First-principles data

Crystal  Space group  Case  Method  Remark  Result
Cr1 O8 Rb3  I4̄2m  -  r²SCANh  -  calculated widest DOS gap near the Fermi level E_F 3.514 eV; calculated HOMO-LUMO gap 3.514 eV; max. atomic spin moment m_s 1.204 μ_B
Ga1 Hf2 N1  P6₃/mmc  -  PET-MAD-S 1.6 (machine-learned potential)  -  average volume per atom 15.5 Å3/atom
Hf1 O6 Sn1 Sr2  I4/m  tin-site lead, 1 out of 4  mBJ  -  calculated widest DOS gap near the Fermi level E_F 3.879 eV; calculated HOMO-LUMO gap 3.879 eV
Ba1 Ca1 Pt1  P4/nmm  (100) face, thickness t = 9.4 Å  HSE06  doubtful: it includes the strain energy of another functional's geometry  surface energy γ 0.38 J/m2
S8 Sc6 Zr1  Fm3̄m  neutral missing sulfur atom (5-fold site), 30-atom host supercell  r²SCAN+SOC  -  density of states N(E) averaged over approximately E_F ± 0.4 eV 0.476 states/eV per atom
Ru4 Sc1 Sn6  I4̄2m  (100) face, thickness t = 10.2 Å  BEEF-vdW  -  calculated electronic band gap 0.00 eV
Zr5C2N3  I4/mmm  -  r²SCAN+rVV10  -  density of states N(E) averaged over approximately E_F ± 0.2 eV 0.254 states/eV per atom
Al6 Ga1 Sb7  R3m  neutral antisite gallium on the antimony sublattice (site 2 of 7), 42-atom cell, chemical potentials of the pure elements  optB88-vdW  doubtful: it includes the strain energy of another functional's geometry  formation energy E_f 1.64 eV